Computed values

CuCoGaF6 (space group No. 163) by r2SCAN+U shifted to the HSE06 gap → ordinary refractive index at 589 nm 1.66, refractive index at 589 nm for light polarized along c 1.64
manganese tris(metaphosphate) (MnP3O9) (space group No. 56) by r2SCAN+U shifted to the HSE06 gap → refractive index for 589 nm light polarised parallel to the a-axis 1.63, refractive index nb at 589 nm 1.70, refractive index at 589 nm for light polarized along c 1.72
Li4MgNi3O8 (space group No. 13) by r2SCAN+U shifted to the HSE06 gap → principal refractive index at 589 nm (axis close to the bc-plane normal) 2.69, index of refraction at 589 nm for light polarized 7° from the c-axis 2.93, refractive index nb at 589 nm 3.01
CmFeAsO (space group No. 129) by r2SCAN shifted to the HSE06 gap → ordinary refractive index at 589 nm 4.87, refractive index at 589 nm for light polarized along c 3.38
RbBaMnO4 (space group No. 62) by r2SCAN+U shifted to the HSE06 gap → refractive index for 589 nm light polarised parallel to the a-axis 1.95, refractive index nb at 589 nm 1.96, refractive index at 589 nm for light polarized along c 1.95
CsTbGeBr6 (space group No. 149) by r2SCAN+rVV10 shifted to the HSE06 gap → ordinary refractive index at 589 nm 1.96, refractive index at 589 nm for light polarized along c 1.91
TiV2O6 (space group Cm) by r2SCAN+U shifted to the HSE06 gap → n(589 nm) at 31° from the a axis 2.33, refractive index at 589 nm in a direction 6° from the b axis 2.37, index of refraction at 589 nm for light polarized 13° from the c-axis 2.65
C10H11N3OS (space group No. 2) by r2SCAN+rVV10 shifted to the HSE06 gap → index of refraction at 589 nm for light polarized 29° from the c-axis 1.55, n(589 nm) at 51° from the a axis 1.88, refractive index at 589 nm in a direction 35° from the b axis 2.05
K2TlUS4 (space group No. 10) by r2SCAN+rVV10 shifted to the HSE06 gap → n(589 nm) at 29° from the a axis 2.30, refractive index nb at 589 nm 2.58, index of refraction at 589 nm for light polarized 10° from the c-axis 2.87
CaLaCoO4 (space group No. 107) by r2SCAN+U shifted to the HSE06 gap → ordinary refractive index at 589 nm 2.28, refractive index at 589 nm for light polarized along c 2.34
Cs4U3Mo3O20 (space group No. 1) by r2SCAN shifted to the HSE06 gap → index of refraction at 589 nm for light polarized 20° from the c-axis 1.88, refractive index at 589 nm in a direction 23° from the b axis 1.89, n(589 nm) at 25° from the a axis 1.92
SrCa3Te4 (space group No. 65) by r2SCAN shifted to the HSE06 gap + SOC → refractive index for 589 nm light polarised parallel to the a-axis 2.60, refractive index nb at 589 nm 2.59, refractive index at 589 nm for light polarized along c 2.59